Calculated properties

Task: estimate the r²SCAN result for orthorhombic Sr-Zn-Ga compound Sr4ZnGa3 (space group Imm2).
Answer: calculated E_gap 0.00 eV

Task: estimate the r²SCAN result for monoclinic La-Cu-Zn compound LaCu9Zn3 (space group C2/m).
Answer: electric field gradient Vzz at La -3.16 ×10²¹ V/m², La quadrupolar asymmetry parameter ηQ 0.83, size of the La NMR quadrupolar coupling CQ 15.7 MHz and highest La NQR frequency 3.12 MHz

Task: estimate the r2SCAN shifted to the HSE06 gap result for trigonal KAl(SeO4)2 (space group P-3).
Answer: no(589 nm) 1.67 and refractive index along the c axis at 589 nm 1.66

Q: What does r²SCAN give for YNi2Ge2 (space group P4/nmm)?
A: The abs. cross section per particle volume (small sphere in water, 400–700 nm) is 22 μm²/μm³ and the abs. cross section per particle volume (small sphere in water, 700–1350 nm) is 6.6 μm²/μm³.